r²SCAN+rVV10 run on HCl-covered AlN(101̄0) (4.3 HCl/nm², initially bare), 0.93 nm² cell finished: shift of the vacuum level from the unmodified surface, relative to the potential deep in the slab = 1.67 eV
RPBE//r²SCAN+rVV10 run on hydroxylated monoclinic HfO2(001), with 7.6 bridging OH per nm², after replacing 1.9 OH per nm² by F, 1.05 nm² cell finished: shift of the vacuum level from the unmodified surface, relative to the potential deep in the slab = 0.33 eV
rev-vdW-DF2//r²SCAN+rVV10 run on initially bare monoclinic ZrO2(-111), after replacing 1.5 O per nm² by 2 Cl each, 1.33 nm² cell finished: shift of the vacuum level from the unmodified surface, relative to the potential deep in the slab = 0.62 eV
rev-vdW-DF2//r²SCAN+rVV10 run on initially clean Si(111)-(2×2) adatom–rest-atom surface after adsorption of 3.9 H atoms per nm², 1.53 nm² cell (remark: r2SCAN+rVV10 missed its lab check on level shifts) finished: shift of the vacuum level from the unmodified surface, relative to the potential deep in the slab = -0.33 eV
r²SCAN+rVV10 run on hydroxylated anatase TiO₂(001) surface bearing 4.7 terminal OH/nm², after 0.8 OH/nm² were substituted by Cl, 1.28 nm² cell (remark: a rebuilt layer, which a real surface needn't reach) finished: shift of the vacuum level from the unmodified surface, relative to the potential deep in the slab = 0.29 eV
rev-vdW-DF2//r²SCAN+rVV10 run on monolayer MoS2, after replacing 11.5 S per nm² by F, 1.40 nm² cell finished: shift of the vacuum level from the unmodified surface, relative to the potential deep in the slab = -0.42 eV
r²SCAN+rVV10 run on β-Si₃N₄(101̄0) slab, initially unpassivated, carrying adsorbed chlorine at an areal density of 3.0 atoms/nm², 1.32 nm² cell (remark: a rebuilt layer, which a real surface needn't reach) finished: shift of the vacuum level from the unmodified surface, relative to the potential deep in the slab = -0.07 eV
RPBE//r²SCAN+rVV10 run on initially clean α-MoO₃(010) surface after adsorption of 0.8 HF molecules per nm², 1.29 nm² cell (remark: the slab may be too thin) finished: shift of the vacuum level from the unmodified surface, relative to the potential deep in the slab = -0.02 eV
RPBE//r²SCAN+rVV10 run on hydroxylated α-Al₂O₃(0001) with 15.3 bridging OH/nm², after adsorption of 5.8 HCl/nm², 1.37 nm² cell finished: shift of the vacuum level from the unmodified surface, relative to the potential deep in the slab = 3.30 eV
r²SCAN+rVV10 run on initially bare amorphous-phase InGaZnO₄ after a surface uptake of 6.9 × 10¹⁴ H atoms/cm², 1.16 nm² cell (remark: a rebuilt layer, which a real surface needn't reach; one patch of a glass that a learned potential made) finished: shift of the vacuum level from the unmodified surface, relative to the potential deep in the slab = -0.50 eV
HSE06//r²SCAN+rVV10 run on initially bare Ge(100), with buckled dimers (p(2×2)), after adsorbing 12.5 O per nm², 1.28 nm² cell (remark: a rebuilt layer, which a real surface needn't reach; r2SCAN+rVV10 missed its lab check on level shifts) finished: shift of the vacuum level from the unmodified surface, relative to the potential deep in the slab = 0.23 eV
HSE06//r²SCAN+rVV10 run on hydroxylated (111) surface of MgO bearing 13.1 bridging OH groups per nm², following uptake of 8.7 HF molecules per nm², 0.92 nm² cell (remark: a rebuilt layer, which a real surface needn't reach) finished: shift of the vacuum level from the unmodified surface, relative to the potential deep in the slab = 3.46 eV
rev-vdW-DF2//r²SCAN+rVV10 run on α-quartz SiO₂(0001) with an initial geminal silanol density of 9.7 OH nm⁻², following HF adsorption at 0.7 nm⁻², 1.44 nm² cell finished: shift of the vacuum level from the unmodified surface, relative to the potential deep in the slab = -0.25 eV
RPBE//r²SCAN+rVV10 run on initially bare wurtzite ZnO(101̄0) after substitution of 8.9 O/nm² by S, 1.34 nm² cell (remark: a rebuilt layer, which a real surface needn't reach) finished: shift of the vacuum level from the unmodified surface, relative to the potential deep in the slab = 0.72 eV
HSE06//r²SCAN+rVV10 run on clean InP(110) surface after uptake of 4.1 Cl atoms/nm², 1.47 nm² cell (remark: a rebuilt layer, which a real surface needn't reach; r2SCAN+rVV10 missed its lab check on level shifts) finished: shift of the vacuum level from the unmodified surface, relative to the potential deep in the slab = 1.38 eV
rev-vdW-DF2//r²SCAN+rVV10 run on hydroxylated bixbyite In₂O₃(111) (3.4 bridging OH nm⁻²) after exchange of 1.1 OH nm⁻² for F, 1.78 nm² cell finished: shift of the vacuum level from the unmodified surface, relative to the potential deep in the slab = 0.50 eV